Computed values

Compound & Space group & Case & Functional & Remark & Result \\
\hline
Ca$_3$Sr$_2$Ba & No. 123 & - & PBEsol & - & elastic constant C33 17.39 GPa; elastic constant C44 13.52 GPa; Poisson's ratio (Hill average) 0.323 \\
CdCa$_2$As$_2$ & No. 36 & neutral vacancy on the As sublattice (V$_{As}$) (6-fold site), 30-atom cell, chemical potentials of the pure elements & MACE-MPA-0+D3(BJ) (machine-learned potential) & - & defect formation energy 2.37 eV \\
InSr$_2$SbO$_6$ & No. 14 & Cl at the O position (Cl$_{O}$) (site 3 of 3), substitution level 1/24 & PBEsol & - & substitution energy 3.11 eV \\
Pt$_8$CaSrB$_2$ & No. 162 & neutral vacancy on the Pt sublattice (V$_{Pt}$) (13-fold site), 36-atom supercell & r2SCAN+D3(BJ) & - & density of states within about 0.4 eV of the Fermi level 0.434 states/eV per atom \\
CsYIn2Br6 & R3 & - & PBEsol & - & lattice constant a 8.059 Å; lattice constant c 21.01 Å \\
Nb$_4$Ta$_3$CN$_6$ & No. 107 & - & MACE-MPA-0 (machine-learned potential) & - & shear modulus (Hill average) 96.87 GPa; Young's modulus (Hill average) 262.8 GPa; elastic constant C11 471.5 GPa; elastic constant C12 340.1 GPa; elastic constant C13 221.5 GPa; elastic constant C33 342.1 GPa \\
In$_7$P$_6$As & No. 1 & Si at the P position (Si$_{P}$) (site 1 of 3), substitution level 1/18 & HSE06 & doubtful: the run may have ended in a false, metastable or unconverged electronic or spin state & calculated gap between filled and empty levels 0.000 eV \\
CdCu$_2$GeSe$_3$Te & No. 8 & S at the Te position (S$_{Te}$), substitution level 1/4 & r2SCAN+D3(BJ)-ATM & - & calculated gap between filled and empty levels 0.130 eV \\